Simulation summary

We ran r2SCAN+rVV10 on H2O2 adsorbed on bare α-Al2O3(0001) (coverage 0.73 per nm², intact) and found that its E_def(surface) is 0.22 eV, its distortion energy of the adsorbate, E_dist,ads is 0.07 eV, its interaction energy of the deformed adsorbate and surface is -1.89 eV, its non-local van der Waals contribution to the adsorption energy is -0.16 eV, its ΔZPE_ads is 0.08 eV and its highest harmonic vibrational frequency of the adsorbate is 3624 cm⁻¹.

When CHF3 on F-terminated monoclinic ZrO2(-111), 18.0 F per nm² (molecular adsorption, coverage 0.75 nm⁻²) is calculated with r2SCAN+rVV10 (remark: the surface is metastable, as it has a lower form), the E_def(surface) is 0.11 eV, the distortion energy of the adsorbate, E_dist,ads is 0.05 eV, the interaction energy of the deformed adsorbate and surface is -0.60 eV, the non-local van der Waals contribution to the adsorption energy is -0.23 eV, the ΔZPE_ads is 0.03 eV and the highest harmonic vibrational frequency of the adsorbate is 3154 cm⁻¹.

We ran r2SCAN+rVV10 on α-cristobalite SiO2(101) with 4.9 Si-CH3 per nm² and adsorbed AlCl3 (molecular adsorption, coverage 0.61 nm⁻²) and found that its E_def(surface) is 0.84 eV, its distortion energy of the adsorbate, E_dist,ads is 0.69 eV, its interaction energy of the deformed adsorbate and surface is -2.35 eV, its non-local van der Waals contribution to the adsorption energy is -0.40 eV, its ΔZPE_ads is 0.04 eV and its highest harmonic vibrational frequency of the adsorbate is 552 cm⁻¹.

When MoCl5 adsorbed on bare monoclinic HfO2(-111) (coverage 0.76 per nm², intact) is calculated with r2SCAN+rVV10 (remark: at best metastable, as a reacted form is lower in r2SCAN+rVV10), the E_def(surface) is 2.14 eV, the distortion energy of the adsorbate, E_dist,ads is 1.76 eV, the interaction energy of the deformed adsorbate and surface is -7.49 eV, the non-local van der Waals contribution to the adsorption energy is -0.69 eV, the ΔZPE_ads is 0.03 eV and the highest harmonic vibrational frequency of the adsorbate is 429 cm⁻¹.

We ran r2SCAN+rVV10 on Rh(111) with adsorbed C2H6 and no other surface species or termination layer (molecular adsorption, coverage 1.01 nm⁻²) and found that its E_def(surface) is 0.00 eV, its distortion energy of the adsorbate, E_dist,ads is 0.02 eV, its interaction energy of the deformed adsorbate and surface is -0.42 eV and its non-local van der Waals contribution to the adsorption energy is -0.25 eV.

We ran r2SCAN+rVV10 on OH adsorbed on fluorinated wurtzite ZnO(10-10), with 11.9 F per nm² (coverage 0.75 per nm², intact) (remark: the gap nearly closes, so it's sensitive to the cell and method; the surface is metastable, as it has a lower form; a bond of the surface opens) and found that its E_def(surface) is 2.79 eV, its distortion energy of the adsorbate, E_dist,ads is 0.01 eV, its interaction energy of the deformed adsorbate and surface is -4.44 eV, its non-local van der Waals contribution to the adsorption energy is -0.21 eV, its ΔZPE_ads is 0.16 eV and its highest harmonic vibrational frequency of the adsorbate is 3716 cm⁻¹.

We ran r2SCAN+rVV10 on N,N'-diisopropyl-N'',N''-dimethylguanidine adsorbed on bare Cu(111) (coverage 0.67 per nm², intact) and found that its E_def(surface) is 0.13 eV, its distortion energy of the adsorbate, E_dist,ads is 0.85 eV, its interaction energy of the deformed adsorbate and surface is -2.41 eV and its non-local van der Waals contribution to the adsorption energy is -0.85 eV.

When AlEt3 adsorbed on Si(111), with one H on each top Si atom (coverage 0.87 per nm², intact) is calculated with r2SCAN+rVV10, the E_def(surface) is 0.01 eV, the distortion energy of the adsorbate, E_dist,ads is 0.04 eV, the interaction energy of the deformed adsorbate and surface is -0.60 eV and the non-local van der Waals contribution to the adsorption energy is -0.39 eV.

We ran r2SCAN+rVV10 on atomic Br adsorbed on Si0.5Ge0.5(100)-(2×1), with one H on each dimer atom (surface concentration 0.82E14 cm-2) (remark: one random arrangement of the alloy; a bond of the surface opens) and found that its E_def(surface) is 2.37 eV, its interaction energy of the deformed adsorbate and surface is -4.07 eV, its non-local van der Waals contribution to the adsorption energy is -0.15 eV, its ΔZPE_ads is 0.02 eV and its highest harmonic vibrational frequency of the adsorbate is 427 cm⁻¹.

When C2H4 on the fully Si–H terminated 4H-SiC(0001) surface (molecular adsorption, coverage 1.02 nm⁻²) is calculated with r2SCAN+rVV10, the E_def(surface) is 0.00 eV, the distortion energy of the adsorbate, E_dist,ads is 0.00 eV, the interaction energy of the deformed adsorbate and surface is -0.14 eV, the non-local van der Waals contribution to the adsorption energy is -0.11 eV, the ΔZPE_ads is 0.02 eV and the highest harmonic vibrational frequency of the adsorbate is 3218 cm⁻¹.

We ran r2SCAN+rVV10 on SiHCl3 on F- and NH-terminated β-Si3N4(0001) (6.0 and 6.0 per nm², respectively) (molecular adsorption, coverage 0.67 nm⁻²) and found that its E_def(surface) is 0.01 eV, its distortion energy of the adsorbate, E_dist,ads is 0.00 eV, its interaction energy of the deformed adsorbate and surface is -0.46 eV, its non-local van der Waals contribution to the adsorption energy is -0.31 eV, its ΔZPE_ads is 0.03 eV and its highest harmonic vibrational frequency of the adsorbate is 2384 cm⁻¹.

When adsorbed CF3COOH on the NH-terminated TiN(111) surface, with NH groups occupying all of the next N positions (molecular adsorption, coverage 1.08 nm⁻²) is calculated with r2SCAN+rVV10 (remark: an idealized termination), the E_def(surface) is 0.22 eV, the distortion energy of the adsorbate, E_dist,ads is 0.11 eV, the interaction energy of the deformed adsorbate and surface is -1.02 eV and the non-local van der Waals contribution to the adsorption energy is -0.23 eV.

We ran r2SCAN+rVV10 on thiophene adsorbed on hydroxylated anatase TiO2(001), with 4.7 terminal OH per nm² (molecular adsorption, coverage 0.78 nm⁻²) (remark: the real surface's reconstruction is left out) and found that its E_def(surface) is 0.03 eV, its distortion energy of the adsorbate, E_dist,ads is 0.00 eV, its interaction energy of the deformed adsorbate and surface is -0.59 eV and its non-local van der Waals contribution to the adsorption energy is -0.28 eV.

When iPrOH adsorbed on bare β-Mo2N(001) (molecular adsorption, coverage 0.69 nm⁻²) is calculated with r2SCAN+rVV10 (remark: the surface is metastable, as it has a lower form), the E_def(surface) is 0.07 eV, the distortion energy of the adsorbate, E_dist,ads is 0.05 eV, the interaction energy of the deformed adsorbate and surface is -1.32 eV and the non-local van der Waals contribution to the adsorption energy is -0.40 eV.

When CO adsorbed on bare GaN(10-10) (coverage 1.01 per nm², intact) is calculated with r2SCAN+rVV10, the E_def(surface) is 1.67 eV, the distortion energy of the adsorbate, E_dist,ads is 0.23 eV, the interaction energy of the deformed adsorbate and surface is -2.62 eV, the non-local van der Waals contribution to the adsorption energy is -0.13 eV, the ΔZPE_ads is 0.10 eV and the highest harmonic vibrational frequency of the adsorbate is 1804 cm⁻¹.

We ran r2SCAN+rVV10 on BuSH adsorbed on bare Ir(111) (molecular adsorption, coverage 0.98 nm⁻²) and found that its E_def(surface) is 0.12 eV, its distortion energy of the adsorbate, E_dist,ads is 0.07 eV, its interaction energy of the deformed adsorbate and surface is -2.13 eV and its non-local van der Waals contribution to the adsorption energy is -0.62 eV.